DFT results

r2SCAN meta-GGA run on an extra Ga atom in amorphous Ni50Zr50, relaxed from the largest voids, mean over sites (remark: not checked against measurements; a learned potential made the glass) finished: solution energy relative to bulk Ga = -0.74 eV, insertion energy at the transition state of the easiest hop, with respect to bulk Ga = 0.00 eV
RPBE on r2SCAN geometries run on NiSi (space group #62), Sc(Ni) center (remark: not checked against measurements) finished: heat of solution of scandium (references: bulk Sc and bulk Ni) = 1.90 eV
HSE06 on r2SCAN geometries run on normal-density amorphous SiO₂ prepared by bond switching with a single Mo interstitial, charge +2, Fermi level at mid-gap, mean over cells' lowest sites (remark: not checked against measurements; the glass is a bond-switching model) finished: E_sol (ref. free Mo atom) = -0.96 eV
PBEsol on r2SCAN geometries run on Ta₂AlC (space group #194), Au(Ta) center (remark: not checked against measurements) finished: heat of solution of gold (references: bulk Au and bulk Ta) = 2.88 eV
optB86b-vdW on r2SCAN geometries run on Os (space group #194), Bi(Os) center (remark: not checked against measurements) finished: solution energy of Bi relative to bulk Bi = 4.18 eV
PBEsol on r2SCAN geometries run on Ti3SiC2 (space group P63/mmc), Zn on Ti's site, the lowest of the inequivalent sites (remark: not checked against measurements) finished: heat of solution of zinc (references: bulk Zn and bulk Ti) = 3.81 eV
PBEsol on rescaled r2SCAN geometries run on Ni2Si (space group Pnma), P trapped at a vacancy of Ni, the lowest of the inequivalent Ni sites, P next to 8 Ni, one Si atom moved from its own site to a site of Ni, including the vacancy's formation, P taken from P2 gas, removed Ni referred to the pure element (remark: not checked against measurements) finished: solution energy E_sol excluding zero-point energy = 0.70 eV, heat of solution with the ZPE correction calculated in r2SCAN = 0.73 eV
r2SCAN meta-GGA run on WN (space group #221), Nb(W) center (remark: not checked against measurements) finished: heat of solution of niobium (references: bulk Nb and bulk W) = -0.90 eV
PBEsol on r2SCAN geometries run on RuTi (space group #221), Ta(Ru) center, rich limits set by the pure elements or spontaneous vacancies, ignoring other compounds (remark: not checked against measurements) finished: Ta impurity formation energy in the Ru-rich limit, referenced to bulk Ta = 1.76 eV, Ta impurity formation energy in the Ti-rich limit, referenced to bulk Ta = 0.25 eV
r2SCAN meta-GGA run on TiB₂ (space group #191), Pt(Ti) center (remark: not checked against measurements; may not be converged with the cell's size) finished: heat of solution of platinum (references: bulk Pt and bulk Ti) = 6.12 eV
r2SCAN meta-GGA run on ZrN (space group #225), Bᵢ center, most stable site, B takes a site of N and pushes that atom out, B next to 1 N, host N displaced off the lattice sites, B taken from B2H6 with release of H2 (remark: not checked against measurements) finished: solution energy E_sol excluding zero-point energy = 3.65 eV, E_sol (with ZPE) = 3.33 eV
RPBE on r2SCAN geometries run on Ru (space group #194), Ca(Ru) center (remark: not checked against measurements) finished: solution energy of Ca relative to bulk Ca = 2.65 eV